Simulation summary

gas-phase reaction HfCl4 + Si(OH)3(Si(OH)3) → Hf(Si(OH)3)Cl3 + SiCl(OH)3, second reactant: a molecular model of an oxygen vacancy, which is an Si-Si bond; surface modeled: silica by ωB97M-V//ωB97X-D3(BJ) (remark: another of the model's groups binds in the highest saddle, which may lie too low) → Eckart tunneling factor at the highest transition state (100 °C) 1, Eckart tunneling factor at the highest transition state (200 °C) 1, Eckart tunneling factor at the highest transition state (300 °C) 1, Eckart tunneling factor at the highest transition state (400 °C) 1